Within r2SCAN+D3(BJ), HfZrI4Cl2 (C2) (biaxial ε∥ = -1%, (001) plane) (remark: doubtful) is found to have a density of states within about 0.2 eV of the Fermi energy of 0.325 states/eV per atom.
Within PBEsol, TiTaGaC (P-3m1) is found to have a density of states within about 0.2 eV of the Fermi energy of 0.290 states/eV per atom.
Sr2Co2CuO5 (Amm2) (on the lattice of Ca2Co2CuO5) was studied in PBEsol, where its density of states within about 0.2 eV of the Fermi energy equals 0.642 states/eV per atom, its near-EF spin polarization equals -55.25 % and its max. atomic spin moment ms equals 1.445 Bohr magnetons.
FeCuSbAsS6 (R3) was studied in PBEsol+SOC, where its density of states within about 0.2 eV of the Fermi energy equals 0.509 states/eV per atom, its max. atomic spin moment ms equals 0.310 Bohr magnetons and its max. abs. orbital moment on a single atom equals 0.011 Bohr magnetons.
Within PBEsol, A15 Nb3Si (uniaxially strained by +0.8% along [001]) is found to have a density of states within about 0.2 eV of the Fermi energy of 1.315 states/eV per atom, an energy relative to the unstrained structure of 0.816 meV per atom and an applied uniaxial stress (σ > 0 for tension) of 2.009 GPa.
Within PBEsol, CdAu5Zn2 (I4/mmm) is found to have a density of states within about 0.2 eV of the Fermi energy of 0.304 states/eV per atom.
Within PBEsol, Ir4Al5 (P-1) (remark: doubtful: it relaxed to a cell whose proportions differ from the given one's by over 8%) is found to have a density of states within about 0.2 eV of the Fermi energy of 0.296 states/eV per atom.
SnSi5C2 (Pmm2) (+5.4% shear strain between [010] and [100]) was studied in vdW-DF-cx, where its density of states within about 0.2 eV of the Fermi energy equals 0.293 states/eV per atom, its energy relative to the unstrained structure equals 7.849 meV per atom and its τ equals 3.093 GPa.